DFT results

1. rhombohedral strontium nickel silicide (SrNiSi2) in No. 166, As substituting for Si (As_{Si}), 1/16 substitution: PET-OMat-S (machine-learned potential) energy of substitution -0.1 eV
2. orthorhombic Y-Cu-Ga compound Y2Cu2Ga in No. 65: r2SCAN unit-cell edge length a 4.066 Å, lattice parameter b 13.52 Å, unit-cell parameter c 3.624 Å, density 6.245 g/cm^3, average nearest-neighbor distance 2.682 Å, closest atom–atom distance 2.466 Å
3. tetragonal Ni-Pd-Al compound Ni4PdAl3 in No. 123: PBEsol average volume per atom 12 Å^3/atom
4. rhombohedral cesium indium fluoride (Cs3InF4) in No. 160: TASK computed band gap 5.2 eV
5. cubic Fe-Rh-Co-Ga compound FeRhCoGa (110) in No. 216, thickness t = 6.2 Å: HISS (remark: doubtful: it includes the strain energy of another functional's geometry) surface energy 1.9 J/m²
6. tetragonal ordered CuIn0.5Al0.5S2 (100) in No. 121, thickness t = 8.1 Å: r2SCAN surface energy 1.0 J/m²
7. rhombohedral Sb3Te2 in No. 166, neutral Te-site vacancy (V_{Te}), 65 atoms/cell: LDA N(E) within ~0.4 eV of EF 0.493 states/eV per atom
8. rhombohedral barium palladium selenide (Ba2PdSe) in No. 166, (11-20) slab, thickness t = 9.1 Å: r2SCAN EA 2.3 eV
9. half-Heusler TiRhSb in No. 216: BEEF-vdW CBM effective mass 0.65 m_0
10. rhombohedral titanium molybdenum carbide (TiMoC) in No. 160, Ta substituting for Mo (Ta_{Mo}) (site 2 of 2), 1/8 substitution: MACE-MPA-0 (machine-learned potential) energy of substitution -0.6 eV
11. tetragonal Co-Pt-Ni compound CoPtNi2 (100) in No. 139, thickness t = 9.0 Å: r2SCAN (remark: doubtful: it includes the strain energy of another functional's geometry) surface energy 2.3 J/m²
12. Y4CSn2 in I4/mmm: HSE06 (remark: doubtful: it includes the strain energy of another functional's geometry) formation energy from the elements -0.9 eV/atom
13. orthorhombic calcium arsenide (CaAs2) in No. 62, (010) slab, thickness t = 7.6 Å: mTASK EA 2.1 eV
14. monoclinic ordered Ga0.4Al0.6P0.5Sb0.5 in No. 8: MACE-MPA-0 (machine-learned potential) formation energy from the elements -0.3 eV/atom
15. tetragonal manganese iron silicide (MnFeSi2) in No. 123, neutral Si antisite on the Fe site (Si_{Fe}), relative to the pure elements, supercell of 32 atoms: rSCAN (remark: doubtful: it includes the strain energy of another functional's geometry) ΔEf 2.3 eV
16. orthorhombic Ni-Au-Zn compound Ni2AuZn (100) in No. 59, thickness t = 4.2 Å: r2SCAN surface energy 1.5 J/m²